Simulation summary

Task: estimate the PET-MAD-S 1.6 (machine-learned potential) result for low quartz (SiO2) (+2.4% isotropic strain within the (10-10) plane).
Answer: energy relative to the unstrained structure 4.824 meV/atom and half-trace of the in-plane stress tensor (compression negative) 2.441 GPa

Task: estimate the MACE-MPA-0 (machine-learned potential) result for ordered Sn0.5Ge2.5N4 [#166] (-0.8% isotropic strain within the (11-20) plane).
Answer: energy relative to the unstrained structure 1.831 meV/atom and half-trace of the in-plane stress tensor (compression negative) -3.436 GPa

Q: What does PBE+D3 give for SnO2 [#186] (+3% isotropic strain within the (0001) plane)?
A: The energy relative to the unstrained structure is 20.40 meV/atom and the half-trace of the in-plane stress tensor (compression negative) is 7.963 GPa.

Task: estimate the PET-OMat-S (machine-learned potential) result for YScInN3 [#8] ([001]–[010] shear strain: +4.5%).
Answer: energy relative to the unstrained structure 8.904 meV/atom and shear component of the stress tensor 4.781 GPa

Q: What does MACE-MPA-0 (machine-learned potential) give for Ta2Si [I4/mcm] (+1% biaxial strain in the (100) plane)?
A: The energy relative to the unstrained structure is 3.474 meV/atom and the half-trace of the in-plane stress tensor (compression negative) is 3.419 GPa.

Q: What does PET-OMat-S (machine-learned potential) give for MnFeNi2 [#119] (uniaxial strain ε = -1.5% along [100]) (remark: not the ground state)?
A: The energy relative to the unstrained structure is 1.051 meV/atom and the uniaxial tensile stress (negative in compression) is -1.875 GPa.

Task: estimate the PET-OMAD-S (machine-learned potential) result for ReRh [#123] (uniaxial strain ε = +2% along [110]).
Answer: energy relative to the unstrained structure 5.938 meV/atom and uniaxial tensile stress (negative in compression) 6.838 GPa

Q: What does GFN1-xTB (tight binding) give for ordered Si0.5Sn0.5 [#156] (+1% isotropic strain within the (11-20) plane)?
A: The energy relative to the unstrained structure is 1.669 meV/atom and the half-trace of the in-plane stress tensor (compression negative) is 0.951 GPa.

Task: estimate the PET-OMAD-S+D3(BJ) (machine-learned potential) result for ordered Sb2S1.5Se1.5 [#6] (+2.4% (001) biaxial strain, out-of-plane dimension fixed).
Answer: energy relative to the unstrained structure 9.132 meV/atom and half-trace of the in-plane stress tensor (compression negative) 2.438 GPa

Q: What does SevenNet-l3i5 (machine-learned potential) give for CoCu5Sn6 [#148] (+1.5% isotropic strain within the (0001) plane)?
A: The energy relative to the unstrained structure is 3.048 meV/atom and the half-trace of the in-plane stress tensor (compression negative) is 1.736 GPa.

Task: estimate the DFT-PBEsol result for Ta2Nb2WC5 [#166] (-1% isotropic strain within the (0001) plane).
Answer: energy relative to the unstrained structure 4.327 meV/atom and half-trace of the in-plane stress tensor (compression negative) -6.214 GPa

Task: estimate the PET-OMAD-S (machine-learned potential) result for NaNbS2 [#194] (+1.5% isotropic strain within the (10-10) plane).
Answer: energy relative to the unstrained structure 3.505 meV/atom and half-trace of the in-plane stress tensor (compression negative) 2.068 GPa